First-principles data

r²SCAN gives CsRbAgAuCl6 (F-43m) a density of 4.553 g/cm³, a mean distance to the nearest neighbour of 2.755 Å, a lattice constant a of 10.24 Å and a mean distance from the Au site to its 6 nearest neighbours of 2.532 Å.
HSE gives Sn6SiO8 (P63mc) (-2.4% isotropic strain within the (0001) plane) a theoretical band gap of 2.02 eV.
GGA-PBEsol gives SrCo2Ge2 (I4/mmm) a volume of 17.0 Å³/atom.
GGA-PBEsol predicts that ScIrPd (Imma) (remark: doubtful: it includes the strain energy of another functional's geometry) has an energy of formation of -0.63 eV/atom.
GGA-PBEsol gives cubic Cs3Sb (Fm-3m) a mean electron mass of 0.14 m_e.
PET-OMAD-S (machine-learned potential) predicts that Cd3ZnSe4 (Pm) (ε_[100] = +1.6%, uniaxial) has a volume of 26.8 Å³/atom.
DFT-LDA gives LiBaF3 (Pm-3m) (under +4.5% shear between [110] and [001]) a lowest optical phonon at the zone centre (negative if imaginary) of 134.1 cm⁻¹.
PBE+D3(BJ) predicts that WMoS2Se2 (P-6m2) has a mean electron mass of 0.64 m_e.
GGA-PBE predicts that Mg2TlAl (F-43m) (at the lattice parameters of Mg2TlIn) (remark: doubtful) has a mean Fermi velocity of 9.228 10⁵ m/s.
GGA-PBE gives FeNi5 (P-3m1) (at 2 GPa) a density of states within about 0.2 eV of the Fermi level of 1.364 states/eV per atom, a spin polarisation near the Fermi level of -74.13 % and a largest spin moment on one atom of 2.531 μB.
GGA-PBE gives HfCr12Al3 (P4/mmm) an energy of formation of 0.08 eV/atom.
GGA-PBE gives CdCuO2 (P-4m2) an elastic Debye temperature of 326.3 K.